compound  space group  case  functional  defect formation energy at the valence band maximum (q = +1) [eV]  defect formation energy at the valence band maximum (q = -1) [eV]
CsAgCl2  No. 63  Cd_{Ag} center, at the defect's most favorable μ limit  r2SCAN+rVV10 with HSE06 band edges  -0.64  5.15